Computed values

A (10-10)-oriented surface of iron tetraboride (FeB4) [P6_3/mmc] (9.9-Å-thick slab) was studied in DFT (r2SCAN), where its average nearest-neighbour interatomic distance equals 1.760 Å, its film thickness (nucleus to nucleus) equals 8.255 Å and its smallest interatomic separation equals 1.669 Å. Within DFT-PBEsol, Mg3DyY2ZnSi2 [Amm2] is found to have a ΔHf of -0.55 eV/atom. Mg6Zn2Se5STe2 [Fmm2] was studied in hybrid DFT (HSE06), where its volumetric mass density equals 3.748 g cm⁻³, its average nearest-neighbour interatomic distance equals 2.536 Å, its a equals 8.419 Å, its unit cell dimension b equals 8.481 Å, its cell parameter along the c axis equals 23.80 Å and its average distance between Se and its 4 nearest neighbours equals 2.565 Å. Within DFT (r2SCAN), the (110) surface of Mo2GeSi3 [P4mm] (9.1 Å film) is found to have an average nearest-neighbour interatomic distance of 2.536 Å, a film thickness (nucleus to nucleus) of 7.199 Å and a smallest interatomic separation of 2.489 Å.